Simulation summary

K3CrH6 in Fm-3m, (110) surface, 11.9 Å film by BLYP → electron affinity 1.08 eV
BaCuBiSe3 in P21/m, (010) surface, 6.2 Å film by DFT (r2SCAN) → electron affinity 3.31 eV
SrScCuTe3 (010) surface in No. 11, 10.5 Å slab by DFT (LDA) → electron affinity 4.29 eV
LiAuC2 in P-6m2, (11-20) surface, 16.9 Å film by DFT (LDA) → electron affinity 5.02 eV
Sr3Bi2 in P-3m1, (11-20) surface, 14.1 Å film by DFT (r2SCAN) → electron affinity 2.87 eV
In5PAs4 (100) surface in No. 44, 8.6 Å slab by DFT (r2SCAN) → electron affinity 3.96 eV
WMoSe2Te2 in No. 12, freestanding sheet, 1 monolayer by rev-vdW-DF2 (remark: doubtful) → electron affinity 4.28 eV
NaBeP (100) surface in No. 129, 9.4 Å slab by vdW-DF3-opt1 → electron affinity 2.69 eV
KCaAs (100) surface in No. 129, 7.6 Å slab by DFT (r2SCAN) → electron affinity 2.46 eV
CaOCl in No. 12, freestanding sheet, 3-layer stack by rVV10 → electron affinity 4.88 eV
In2Ga3P4As (100) surface in No. 44, 8.0 Å slab by DFT (PBEsol) → electron affinity 4.10 eV
In2PAs (100) surface in No. 31, 8.5 Å slab by DFT (r2SCAN) → electron affinity 3.90 eV
K5AuP2 (11-20) surface in No. 166, 11.1 Å slab by DFT (r2SCAN) → electron affinity 1.81 eV
LiCaCoH6, (110) surface slab, slab thickness of about 9 Å by vdW-DF2 → electron affinity 3.18 eV
CaSn2Se3 (010) surface in No. 12, 12.7 Å slab by DFT (PBEsol) → electron affinity 4.43 eV
KCd2F5 (100) surface in No. 71, 8.7 Å slab by DFT (PBEsol) → electron affinity 3.60 eV
zinc cyanamide (ZnCN2) in No. 166, (10-10) surface plane, 9.3 Å slab by DFT (r2SCAN) → electron affinity 3.93 eV
In4AlP2Sb3 in C2, (100) surface, 4.9 Å film by HSE12s+SOC (remark: doubtful: the k-mesh, or the interpolation on it, may be too coarse) → electron affinity 4.46 eV
aluminum arsenide (AlAs), (110) surface plane, 6.0 Å slab by SCAN → electron affinity 5.02 eV; vs experimental value: AlAs (zincblende, F-43m): electron affinity = 3.51 eV (298 K)
SiO2 in P21/c, (001) surface, 4.1 Å film by r2SCAN+D3(BJ)-ATM → electron affinity 2.27 eV; vs experimental value: SiO2 (amorphous): electron affinity = 0.9 eV (298 K)
Ba5P4 in Cmce, (001) surface, 12.5 Å film by DFT (PBEsol) → electron affinity 1.33 eV
zirconium(IV) sulfide (ZrS2) in No. 11, (100) surface plane, 9.6 Å slab by r2SCAN+rVV10 → electron affinity 4.91 eV
MgHfAs2, (11-20) surface slab, thickness ≈ 8 Å, indices referred to the ordered cell, P substituted for the outermost As by DFT (PBEsol) → electron affinity 4.18 eV
InGaNAs (11-20) surface in No. 156, 5.6 Å slab by DFT (r2SCAN) → electron affinity 4.62 eV